Crystal	Space group	Method	Result
MgIn2Te4	I-4	PBEsol, with HSE06's band energies	weighted hole mobility μ(m*_DOS/me)^(3/2) 46 cm²/Vs; in-plane hole mobility (ab plane of a tetragonal, trigonal or hexagonal crystal) 86 cm²/Vs
ordered MgSn₀.₅Si₀.₅N₂	I4̄2m	PBEsol, with HSE06's band energies	weighted hole mobility μ(m*_DOS/me)^(3/2) 200 cm²/Vs; in-plane hole mobility (ab plane of a tetragonal, trigonal or hexagonal crystal) 35 cm²/Vs
1T-HfS2	P-3m1	PBEsol, with HSE06's band energies	weighted hole mobility μ(m*_DOS/me)^(3/2) 55 cm²/Vs; in-plane hole mobility (ab plane of a tetragonal, trigonal or hexagonal crystal) 16 cm²/Vs
Mg₂Ga₂Se₄S	P3̄m1	PBEsol, with HSE06's band energies	weighted hole mobility μ(m*_DOS/me)^(3/2) 28 cm²/Vs; μh (basal plane) 35 cm²/Vs